Crystal, Space group, Case, Method, Remark, Result, measured
Ba1 In1 Zn1, No. 12, -, PET-OMat-S (machine-learned potential), doubtful: it relaxed to a cell whose proportions differ from the given one's by over 8%; without LO-TO splitting, highest optical phonon frequency at Γ 135 cm⁻¹, -
Cu2 In1 Sn1, No. 26, -, MACE-MPA-0 (machine-learned potential), -, volume 18.5 Å3/atom, -
Ga1 Rh7, No. 225, "In substituting for Ga, 1 in every 4 substituted", SOGGA11, -, D(E) averaged from about 0.4 eV below to about 0.4 eV above EF 1.109 states/eV per atom, -
Ba1 La1 Si2 Zn2, No. 164, "Mg substituting for Zn, 1 in every 8 substituted", WC, -, D(E) averaged from about 0.4 eV below to about 0.4 eV above EF 0.522 states/eV per atom, -
Mg1 Mo1 Pt6, No. 123, -, LDA, -, D(E) averaged from about 0.4 eV below to about 0.4 eV above EF 0.664 states/eV per atom, -
Co2 La1 Ru1, No. 160, "(112̄0) surface, film 4.1 angstroms in thickness", PBEsol, -, calculated band gap 0.00 eV, -
I2 Rb1 Tl1, No. 166, "(101̄0) surface, film 5.8 angstroms in thickness", PBEsol, doubtful: a label or description may not fit the structure that was computed, calculated min. direct gap 2.836 eV, -
Br4 K2 Te1, No. 139, -, r²SCAN, -, G_Hill 6.28 GPa; polycrystalline Young's modulus (Hill) 16.01 GPa; C11 30.18 GPa; C12 7.02 GPa; C13 4.15 GPa; C33 18.90 GPa, -
Cl3 I1 Nb1, No. 12, "Se substituting for Cl (2-fold site), 1 in every 18 substituted", r2SCAN+D3(BJ), doubtful: it includes the strain energy of another functional's geometry, substitution energy E_sub 1.95 eV, -
Au1 Ga1 Mg2 Se4, No. 121, "(1 0 0) surface, film 8.9 angstroms in thickness", PBEsol, -, surface energy per unit area 0.62 J m-2, -
Ag1 I2 Tl1, No. 140, "(1 0 1) surface, film 11.1 angstroms in thickness", PET-MAD-S 1.6 (machine-learned potential), -, surface energy per unit area 0.14 J m-2, -
Ca1 Ni4 Sb2, No. 136, "neutral H at an interstitial site, supercell of 28 atoms", SOGGA11, -, D(E) averaged from about 0.4 eV below to about 0.4 eV above EF 0.843 states/eV per atom, -
iron(II) fluoride (FeF₂), No. 12, "(1 1 0) surface, film 6.5 angstroms in thickness", r²SCAN, not the ground state, electron affinity 3.85 eV, -
Ta3Mn, Pm-3n, "Nb substituting for Ta, 1 in 24", HSE06, doubtful: it includes the strain energy of another functional's geometry, substitution energy E_sub 0.00 eV, -
Co3 W1, -, "(100)-oriented film, thickness ≈ 8 Å, indexed as {0001} in the underlying hexagonal cell, Ir substituted for the outermost Co", LDA, -, net magnetization 0.15 μB/atom, -
Mg1 Mn2 O8, -, "Re substituting for Mn in a sheet, 1 in every 6 substituted", PBEsol, -, calculated maximum bandgap in the neighbourhood of the Fermi energy 2.010 eV; calculated E_gap (HOMO-LUMO) 2.010 eV, -
Cu1 Sn1 Zr1, No. 157, "neutral Sn-on-Zr antisite defect, supercell of 27 atoms", HSE06, -, D(E) averaged from about 0.4 eV below to about 0.4 eV above EF 0.340 states/eV per atom, -
Ti5Ge3, Fmmm, "neutral Ti vacancy (14-fold site), 32-atom cell", r²SCAN, -, mean radial shift ⟨Δr⟩ of the defect's first neighbours (negative if inward) -0.003 Å; largest displacement magnitude among host-lattice atoms 0.122 Å, -
Ba1 Sb2 Th1, No. 166, -, r2SCAN+SOC, doubtful: it includes the strain energy of another functional's geometry, E_form -1.29 eV/atom, -
Fe1 Ir6 Pt1, No. 123, "Ru substituting for Ir (next to 2 Fe, 8 Ir and 2 Pt), 1 in every 24 substituted", PBEsol, doubtful, D(E) averaged from about 0.4 eV below to about 0.4 eV above EF 1.092 states/eV per atom; spin polarization ratio near the Fermi energy 0.14 %; total magnetization of the cell 0.147 μB; maximum site-projected spin moment 2.089 μB, -
Ba4 Mg3 Zn1, No. 123, "In substituting for Zn, 1 in every 4 substituted", r²SCAN, doubtful, substitution energy E_sub -0.80 eV, -
PtS, P42/m, "Ir substituting for Pt (site 1 of 3), 1 in 16", HISS, -, calculated maximum bandgap in the neighbourhood of the Fermi energy 1.886 eV; calculated E_gap (HOMO-LUMO) 1.886 eV; total magnetization of the cell 1 μB; maximum site-projected spin moment 0.702 μB, "undoped PtS (tetragonal, B17, P42/mmc): optical gap = 0.8 eV (polycrystal)"
In1 Ir1 Y2, No. 123, "Hg substituting for In, 1 in every 8 substituted", MS0, -, D(E) averaged from about 0.4 eV below to about 0.4 eV above EF 0.525 states/eV per atom, -
Pb3CdSeTe3, Pmmm, "neutral Pb-on-Te antisite (site 1 of 2), 32-atom cell, from the pure elements", mBEEF, doubtful: it includes the strain energy of another functional's geometry, defect formation enthalpy ΔHf 1.72 eV, -